{"compound": "AlMe2Cl adsorbed on GaAs(110), with one OH on each top Ga and one H on each top As", "system": "coverage 0.74 per nm², intact", "method": "r2SCAN+rVV10", "remark": "not checked against measurements; the surface is metastable, as it has a lower form; at best metastable, as a reacted form is lower in r2SCAN+rVV10", "E_ad with ½ E([AlMe2Cl]2) as the gas-phase reference [eV]": -1.23}
{"compound": "AlCl3 adsorbed on Si(100)-(2×1), with one OH and one H on each dimer, and every OH on the same side of the row", "system": "coverage 0.85 per nm², intact", "method": "rev-vdW-DF2//r2SCAN+rVV10", "remark": "not checked against measurements", "adsorption energy relative to ½ Al2Cl6 [eV]": -1.21}
{"compound": "AlMe2Cl adsorbed on hydroxylated α-Al2O3(1-102), with 4.1 terminal OH and 4.1 bridging OH per nm²", "system": "adsorbed without dissociation, 0.82/nm²", "method": "r2SCAN+rVV10", "remark": "not checked against measurements", "E_ad with ½ E([AlMe2Cl]2) as the gas-phase reference [eV]": -1.70}
{"compound": "AlMe2Cl adsorbed on bare diamond(100), with symmetric dimers (2×1)", "system": "adsorbed without dissociation, 0.99/nm²", "method": "RPBE-D3//r2SCAN+rVV10", "remark": "the same calculation in r2SCAN+rVV10 missed its lab check; partly dissociated, with a bond stretched by over 18%; at best metastable, as a reacted form is lower in r2SCAN+rVV10", "E_ad with ½ E([AlMe2Cl]2) as the gas-phase reference [eV]": -0.53}